Crystal	Space group	Case	Functional	Remark	Result
bare Co(0001)	-	C atom (bonded to 2 O and C, and to Co of the surface) of intact adsorbed CF3COOH, coverage 1.19 per nm²	PBEsol ΔSCF on r2SCAN+rVV10 geometries	not checked against measurements	C 1s CLS (reference: C bonded to 2 O and C in CF3COOH gas, adsorbate-free surface WF added) -4.55 eV
NH-terminated TiN(111) (1 ML of NH on the sites of the next N layer)	-	C atom (in C2H6Ga; bonded to 3 H and Ga; one of 2 alike) of the adsorbed product of the step N-H* + GaMe3 → N-GaMe2* + CH4, coverage 1.08 per nm²	r2SCAN ΔSCF on r2SCAN+rVV10 geometries	not checked against measurements; an idealized termination; the product may have lower forms; the hole is probably overscreened in this small cell	ΔBE(C 1s) vs. C bonded to 3 H and Ga in GaMe3(g) (adsorbate-free surface work function added) -2.67 eV; final-state (screening) part of the C 1s shift (relative to C bonded to 3 H and Ga in gaseous GaMe3, after adding the adsorbate-free surface's work function) -1.70 eV
bare wurtzite ZnO(10-10) surface	-	C atom (in C4H13N2Si; bonded to 3 H and N; one of 4 alike) of the adsorbed product of the step SiH(NMe2)3 → SiH(NMe2)2* + NMe2*, coverage 0.75 per nm²	HSE06 ΔSCF on r2SCAN+rVV10 geometries	not checked against measurements; the product may have lower forms	C 1s core-level shift relative to C bonded to 3 H and N in gas-phase SiH(NMe2)3 0.73 eV
silanol-terminated SiO2 (α-cristobalite, (101) face) with 4.9 single ≡Si–OH sites per nm²	-	C atom (in C12H33N4Ti; bonded to 3 H and N; one of 4 alike) of reacted Ti(NEtMe)4 (turned into C12H33N4Ti (with H from the slab, on O)), coverage 0.61 per nm²	HSE06 ΔSCF on r2SCAN+rVV10 geometries	not checked against measurements; other products may be lower	core-level C 1s binding-energy shift (relative to C bonded to 3 H and N in gaseous Ti(NEtMe)4, a mean over 4 such atoms) 0.02 eV
hydroxylated m-HfO2(-111) slab with 2.3 singly coordinated and 2.3 bridge-bonded OH groups per nm² of surface	-	C atom (in C7H12HfNO; bonded to H, 2 C and Hf; one of 5 alike) of the adsorbed product of the step O-Hf(C5H5)(NMe2)2* + H2O → O-Hf(C5H5)(NMe2)(OH)* + HNMe2 (earlier: HfCp(NMe2)3 binds at O-H and loses NMe2 as HNMe2), coverage 0.76 per nm²	PBEsol ΔSCF on r2SCAN+rVV10 geometries	not checked against measurements; the product may have lower forms	carbon 1s core-electron binding energy shift (ΔCEBE) relative to C bonded to H, 2 C and Hf in tris(dimethylamino)cyclopentadienyl hafnium vapor -0.05 eV
clean GaN(10-10) slab	-	C atom (in C5HF6O2; bonded to 3 F and C; C-F 1.31 to 1.47 Å, C-C 1.50 Å) of reacted hexafluoroacetylacetone (enol) (split into C5HF6O2 (on Ga and N) and H (on N)), coverage 1.01 per nm²	r2SCAN ΔSCF on r2SCAN+rVV10 geometries	not checked against measurements; other products may be lower; less sure, as electrons probably drifted into a level that the hole pulls down	shift in C 1s binding energy from that of C bonded to 3 F and C in hexafluoroacetylacetone vapor (1.34, 1.34, 1.34 and 1.52 Å from its non-hydrogen neighbors) -1.72 eV; final-state (screening) part of the C 1s shift (relative to C bonded to 3 F and C in gaseous Hhfac, 1.34, 1.34, 1.34 and 1.52 Å from its heavy neighbours) -1.64 eV
bare Ir(111)	-	C atom (bonded to H, 2 C and Ru; C-C 1.50 Å, C-Ru 2.16 Å) of intact adsorbed RuCp2, coverage 0.98 per nm²	RPBE ΔSCF on r2SCAN+rVV10 geometries	not checked against measurements; partly dissociated, with a bond stretched by over 18%; at best metastable, as a reacted form is lower	vacuum-referenced C 1s binding-energy shift (work function of the adsorbate-free surface added) vs. C bonded to H, 2 C and Ru in gas-phase bis(cyclopentadienyl)ruthenium -1.08 eV
cubic diamond (C)	-	S(C)–Mg(C), charge 0, atom: C with 3 C at 1.47 to 1.55 Å and 1 Mg at 1.80 Å, 1.8 Å from the defect	HSE06 ΔSCF on r2SCAN geometries	such values missed their lab check; one k-point can split like atoms by about 0.3 eV	binding-energy shift of the C 1s photoemission peak from its position in the defect-free material -2.94 eV
SiO2/4H-SiC stack with (0001) and (000-1) interfaces (model 4)	-	C atom (bonded to 1 H at 1.07 Å and 3 Si at 1.82 to 1.85 Å; bonded to the added H; 1.5 Å into the 4H-SiC from the interface at the Si face (0001) of 4H-SiC) at a regular C-C bond with added 2 H (charge 0; 0.6 Å into the 4H-SiC from the interface at the Si face (0001) of 4H-SiC) in a stack	r2SCAN ΔSCF on HSE06 geometries	atoms' shifts narrowly missed their lab check; one small model of the interface; the named bond stays whole, and another breaks	C 1s CLS vs. the same atom with the defect absent -0.95 eV
Ru(0001) with 1 ML of H in fcc sites	-	C atom (in a molecule with no bond to the surface; bonded to 3 H and C; one of 3 alike) of intact adsorbed GaEt3, coverage 0.99 per nm²	r2SCAN ΔSCF on r2SCAN+rVV10 geometries	not checked against measurements	C 1s core-level shift vs. C bonded to 3 H and C in gaseous TEGa (adsorbate-free surface work function added) -1.44 eV; initial-state part of the C 1s shift (relative to C bonded to 3 H and C in gaseous GaEt3, after adding the adsorbate-free surface's work function) 0.08 eV; final-state (screening) part of the C 1s shift (relative to C bonded to 3 H and C in gaseous GaEt3, after adding the adsorbate-free surface's work function) -1.52 eV
O(2×1)/W(110) with threefold-hollow adsorption at θ_O = 0.5	-	C atom (in C2H6N; bonded to 3 H and N; one of 2 alike) of the adsorbed product of the step Ti(NMe2)4 → Ti(NMe2)3* + NMe2*, coverage 0.88 per nm²	r2SCAN ΔSCF on r2SCAN+rVV10 geometries	not checked against measurements; the product may have lower forms	core-level C 1s binding-energy shift (relative to C bonded to 3 H and N in gaseous Ti(NMe2)4, a mean over 8 such atoms, after adding the adsorbate-free surface's work function) -0.51 eV; initial-state part of the C 1s shift (relative to C bonded to 3 H and N in gaseous Ti(NMe2)4, a mean over 8 such atoms, after adding the adsorbate-free surface's work function) 1.56 eV; final-state (screening) part of the C 1s shift (relative to C bonded to 3 H and N in gaseous Ti(NMe2)4, a mean over 8 such atoms, after adding the adsorbate-free surface's work function) -2.07 eV
clean Cu2O(111) slab	-	C atom (bonded to 3 H and C; one of 2 alike) of intact adsorbed iPrOH, coverage 0.81 per nm²	PBEsol ΔSCF on r2SCAN+rVV10 geometries	not checked against measurements; another termination may be more stable; the surface is metastable, as it has a lower form; includes a rearrangement of the slab	C 1s XPS binding-energy shift relative to C bonded to 3 H and C in gaseous propan-2-ol, mean over 2 such atoms -0.45 eV
gaseous butane	-	C atom (bonded to 2 H and 2 C; one of 2 alike), isolated molecule	CCSD(T) with a fixed core hole on r2SCAN+rVV10 geometries	-	ΔEB(C 1s) relative to C bound to 4 H in CH4(g) -0.38 eV
cubic InP	F-43m	V(P)–C(P), charge +2, atom: C with 4 In at 2.17 to 2.27 Å, part of the defect	r2SCAN ΔSCF	such values missed their lab check; one k-point can split like atoms by about 0.3 eV	C 1s core-level shift with respect to C_P in the -1 charge state 0.82 eV; initial-state term of ΔEB(C 1s) (reference: C on the P site, defect charge -1) 0.83 eV; core-hole screening contribution to the C 1s binding-energy shift with respect to substitutional C_P with charge -1 -0.01 eV
hydroxylated α-Al2O3(0001), with 15.3 bridging OH per nm²	-	C atom (in a molecule with no bond to the surface; bonded to 3 C and Ru; one of 2 alike) of intact adsorbed tricarbonyl(2,3-dimethylbutadiene)ruthenium, coverage 0.73 per nm²	PBEsol ΔSCF on r2SCAN+rVV10 geometries	not checked against measurements	core-level C 1s binding-energy shift (relative to C bonded to 3 C and Ru in gaseous Ru(dmbd)(CO)3) -1.37 eV
hydroxylated monoclinic ZrO2 (-111) facet with 4.5 μ-OH groups per nm²	-	C atom (bonded to 3 H and C; one of 3 alike) of intact adsorbed (3-aminopropyl)triethoxysilane, coverage 0.75 per nm²	PBEsol ΔSCF on r2SCAN+rVV10 geometries	not checked against measurements; a bond of the surface opens	core-level C 1s binding-energy shift (relative to C bonded to 3 H and C in gaseous APTES) -0.40 eV
clean c-TaN(100) with a distorted structure	-	C atom (bonded to H and 2 C; C-C 1.37 to 1.46 Å) of intact adsorbed Pt(MeCp)Me3, coverage 0.65 per nm²	r2SCAN ΔSCF on r2SCAN+rVV10 geometries	not checked against measurements; the thin slab distorts; the surface is metastable, as it has a lower form; partly dissociated, with a bond stretched by over 18%; the slab is probably too thin, so it may be 0.4 eV off	core-level C 1s binding-energy shift (relative to C bonded to H, 2 C and Pt in gaseous Pt(MeCp)Me3, 1.43, 1.43 and 2.33 Å from its heavy neighbours, after adding the adsorbate-free surface's work function) -2.36 eV; initial-state part of the C 1s shift (relative to C bonded to H, 2 C and Pt in gaseous Pt(MeCp)Me3, 1.43, 1.43 and 2.33 Å from its heavy neighbours, after adding the adsorbate-free surface's work function) -0.51 eV; final-state (screening) part of the C 1s shift (relative to C bonded to H, 2 C and Pt in gaseous Pt(MeCp)Me3, 1.43, 1.43 and 2.33 Å from its heavy neighbours, after adding the adsorbate-free surface's work function) -1.85 eV
clean GaAs(110) slab	-	C atom (bonded to 3 H and C) of intact adsorbed Pt(MeCp)Me3, coverage 0.74 per nm²	HSE06 ΔSCF on r2SCAN+rVV10 geometries	not checked against measurements; partly dissociated, with a bond stretched by over 18%	core-level C 1s binding-energy shift (relative to C bonded to 3 H and C in gaseous Pt(MeCp)Me3) -0.87 eV
clean NiSi(010) surface (indexed in Pnma with b as the shortest axis)	-	C atom (bonded to H and 2 C, and to Ni of the surface) of intact adsorbed pyrrole, coverage 0.89 per nm²	r2SCAN ΔSCF on r2SCAN+rVV10 geometries	not checked against measurements; the thin slab distorts; the surface is metastable, as it has a lower form	core-level C 1s binding-energy shift (relative to C bonded to H and 2 C in gaseous pyrrole, after adding the adsorbate-free surface's work function) -0.57 eV; initial-state part of the C 1s shift (relative to C bonded to H and 2 C in gaseous pyrrole, after adding the adsorbate-free surface's work function) 2.55 eV; final-state (screening) part of the C 1s shift (relative to C bonded to H and 2 C in gaseous pyrrole, after adding the adsorbate-free surface's work function) -3.12 eV
hydroxylated anatase TiO2 (001) facet with 4.7 singly coordinated OH groups per nm²	-	C atom (bonded to H and 2 C) of intact adsorbed acetylacetone (enol), coverage 0.78 per nm²	HSE06 ΔSCF on r2SCAN+rVV10 geometries	not checked against measurements; the real surface's full reconstruction is left out	C 1s binding energy shift relative to C bonded to H and 2 C in gas-phase acetylacetone 0.24 eV
clean MgO(100) slab	-	C atom (bonded to 3 H and C; one of 4 alike) of intact adsorbed Si(OEt)4, coverage 0.71 per nm²	HSE06 ΔSCF on r2SCAN+rVV10 geometries	not checked against measurements	C 1s chemical shift with respect to C bonded to 3 H and C in tetraethoxysilane vapor -0.78 eV
clean Pt(111) surface	-	C atom (in C9H15Pt; bonded to 3 C and Pt) of the adsorbed product of the step Pt(MeCp)Me3 → C9H15Pt* + H* (Pt(MeCp)Me3 dissociates at a C-H bond of the ring's methyl), coverage 0.94 per nm²	PBEsol ΔSCF on r2SCAN+rVV10 geometries	not checked against measurements; the program warned about the relaxation's electronic state; the product may have lower forms	core-level C 1s binding-energy shift (relative to C bonded to 3 C and Pt in gaseous Pt(MeCp)Me3, after adding the adsorbate-free surface's work function) -0.12 eV
β-Si3N4(10-10) with 4.5 NH2 and 4.5 NH per nm²	-	C atom (bonded to 2 H, C and Zn; one of 2 alike) of intact adsorbed ZnEt2, coverage 0.76 per nm²	PBEsol ΔSCF on r2SCAN+rVV10 geometries	not checked against measurements	C 1s core-level shift vs. C bonded to 2 H, C and Zn in gas-phase ZnEt2 -1.83 eV
bare bixbyite In2O3(111)	-	C atom (bonded to 3 H and C; C-C 1.52 Å) of intact adsorbed iPrOH, coverage 0.56 per nm²	r2SCAN ΔSCF on r2SCAN+rVV10 geometries	not checked against measurements	core-level C 1s binding-energy shift (relative to C bonded to 3 H and C in gaseous iPrOH, 1.52 Å from its heavy neighbour) -0.56 eV; initial-state part of the C 1s shift (relative to C bonded to 3 H and C in gaseous iPrOH, 1.52 Å from its heavy neighbour) 0.57 eV; final-state (screening) part of the C 1s shift (relative to C bonded to 3 H and C in gaseous iPrOH, 1.52 Å from its heavy neighbour) -1.13 eV
2×1-reconstructed Si(100) slab with both atoms of every dimer singly Cl-terminated	-	C atom (in C13H17HfO; bonded to 3 C and Hf; one of 2 alike) of reacted Hf(MeCp)2Me(OMe) (split into C13H17ClHfO (with Cl from the slab, with no bond to the surface) and CH3 (on Si)), coverage 0.42 per nm²	r2SCAN ΔSCF on r2SCAN+rVV10 geometries	not checked against measurements; other products may be lower	core-level C 1s binding-energy shift (relative to C bonded to 3 C and Hf in gaseous Hf(MeCp)2Me(OMe)) -0.51 eV; initial-state part of the C 1s shift (relative to C bonded to 3 C and Hf in gaseous Hf(MeCp)2Me(OMe)) 0.32 eV; final-state (screening) part of the C 1s shift (relative to C bonded to 3 C and Hf in gaseous Hf(MeCp)2Me(OMe)) -0.83 eV
clean RuAl(110) slab	-	C atom (bonded to 2 H and 2 C; one of 2 alike) of intact adsorbed BuSH, coverage 1.00 per nm²	r2SCAN ΔSCF on r2SCAN+rVV10 geometries	not checked against measurements; at best metastable, as a reacted form is lower; the hole is probably overscreened in this small cell; a charge-transfer final state, so the main line may lie higher	core-level C 1s binding-energy shift (relative to C bonded to 2 H and 2 C in gaseous BuSH, the higher in binding energy of 2 such, after adding the adsorbate-free surface's work function) -0.49 eV; initial-state part of the C 1s shift (relative to C bonded to 2 H and 2 C in gaseous BuSH, the higher in binding energy of 2 such, after adding the adsorbate-free surface's work function) 1.12 eV; final-state (screening) part of the C 1s shift (relative to C bonded to 2 H and 2 C in gaseous BuSH, the higher in binding energy of 2 such, after adding the adsorbate-free surface's work function) -1.61 eV
4H-SiC	P6_3mc	V(Si)–As(Si), 4H polytype, charge -3, on the Si site with 4 C at 1.88 to 1.89 Å and the Si site with 4 C at 1.89 to 1.90 Å, atom: C with 3 Si at 1.77 Å, 2.1 Å from the defect	HSE06 ΔSCF on r2SCAN geometries	such values missed their lab check	ΔEB(C 1s) relative to the same site in the perfect lattice -3.08 eV; C 1s core-level binding energy shift relative to the average over C sites in the perfect crystal -3.10 eV
clean (100) surface of germanium with p(2×2) ordering of buckled dimers	-	C atom (bonded to 3 H and C; one of 2 alike) of intact adsorbed Ru(EtCp)2, coverage 0.78 per nm²	PBEsol ΔSCF on r2SCAN+rVV10 geometries	not checked against measurements; partly dissociated, with a bond stretched by over 18%	core-level C 1s binding-energy shift (relative to C bonded to 3 H and C in gaseous Ru(EtCp)2) -0.40 eV